| compound | symmetry | theory | remark | E_mix (ref. V8Sn and W8Sn, both I4/mmm) [meV per atom] |
|---|---|---|---|---|
| V4W4Sn | Imm2 | DFT-r2SCAN | doubtful | -24.54 |